Simulation summary

When molybdenum dioxide (MoO$_2$) in Fm$\bar{3}$m, #225 is calculated with HISS, the calculated bandgap is 3.66 eV.
When Cu$_2$GaBTe$_4$ in I$\bar{4}$, #82 (-0.5% uniaxial deformation along [100]) is calculated with B3PW91, the calculated bandgap is 1.96 eV.
When K2GaCl5 in I4mm is calculated with DFT-HSE06, the calculated bandgap is 4.95 eV.
When In4AlSb5 in Imm2 is calculated with HSE03, the calculated bandgap is 0.46 eV.
When CdIn$_2$SnO$_6$ in R$\bar{3}$, #148 is calculated with DFT-HSE06, the calculated bandgap is 2.52 eV.
When TiNi5 in Cmmm (-1% uniaxial strain along [001]) is calculated with SOGGA, the calculated bandgap is 0.00 eV.
We ran PBE0 on Sn$_3$Si$_{11}$ in R3m, #160 and found that its calculated bandgap is 1.23 eV.
When In$_5$Zn in Cmmm, #65 is calculated with DFT (LDA), the calculated bandgap is 0.00 eV.
When RbH$_2$I in Pmmn, #59 (same cell size and shape as CsH$_2$I) is calculated with DFT-HSE06, the calculated bandgap is 5.24 eV.
When antiperovskite K$_3$OI is calculated with DFT-HSE06, the calculated bandgap is 2.26 eV.
We ran DFT-HSE06 on ZnGa$_2$SSe$_3$ in P1, #1 and found that its calculated bandgap is 2.70 eV.
We ran TM on MgAl$_3$ in Fmmm, #69 and found that its calculated bandgap is 0.00 eV.
When Ag$_2$VPO$_6$ in C2/m, #12 ((010) biaxial strain, ε = +1%) is calculated with DD-r2SCANH, the calculated bandgap is 3.98 eV.
When molybdenum monoarsenide (MoAs) in P$\bar{6}$m2, #187 is calculated with LAK, the calculated bandgap is 0.00 eV.
When K$_2$TlAsCl$_6$ in R3, #146 ((11$\bar{2}$0) biaxial strain, ε = +1.6%) is calculated with DFT-HSE06 (remark: doubtful: the cells may differ in a second way, such as a distortion that only some of them made, so their differences needn't come from the stated change), the calculated bandgap is 3.22 eV.
When Be3Cd5S8 in R3m is calculated with HSE12s+SOC, the calculated bandgap is 2.68 eV.
We ran r2SCANh on Al$_2$TeSe$_4$ in I4/m, #87 and found that its calculated bandgap is 2.26 eV.
We ran DFT-HSE06 on WNiP in P$\bar{6}$2m, #189 and found that its calculated bandgap is 0.00 eV.
When Al6AsP3Sb2 in P1 is calculated with DFT-HSE06, the calculated bandgap is 1.40 eV.
When CuSi in Immm, #71 is calculated with DFT (LDA), the calculated bandgap is 0.00 eV.
We ran DFT-HSE06 on SiPtO$_4$ in P2/m, #10 and found that its calculated bandgap is 1.89 eV.
We ran DFT-HSE06 on InGa$_3$Al$_2$P$_2$As$_4$ in P1, #1 and found that its calculated bandgap is 1.87 eV.
We ran DFT-HSE06 on Nb5Mo3 in P4/mmm (+2% biaxial strain in the (100) plane) and found that its calculated bandgap is 0.00 eV.
We ran DFT-HSE06 on IrRhPt$_{10}$ in I4/mmm, #139 (pressurized to 3 GPa) and found that its calculated bandgap is 0.00 eV.